| formula | space group | case | theory | remark | result |
|---|---|---|---|---|---|
| FeSi64 | P-43m, cubic | (100) face, Si (out of 8 Si) termination above 8 Si, 8 Si, 8 Si, 8 Si, 8 Si and 8 Si | r²SCAN | - | electron work function 4.94 eV |
| Si0.923Ti0.077C | F-43m | random alloy | r²SCAN | - | alloy mixing energy E_mix 36.7 meV per atom; Ω (regular solution model) 1.033 eV per shared site; density 3.28 g/cc; deviation from Vegard's law, (V − V_Vegard)/V_Vegard 0.1 % |
| monoclinic hafnium oxide | P21/c, monoclinic | substitutional Sr impurity at the Hf site paired with a substitutional Mg impurity at the Hf site | r²SCAN | Mg_Hf–Sr_Hf(-4) may not be converged | metastable (−3/−4) defect level above the top of the valence band 1.60 eV |
| Y0.369Sc0.631N | Fm-3m, cubic | configurationally random alloy | r²SCAN | - | V/N 12.6 Å³ per atom |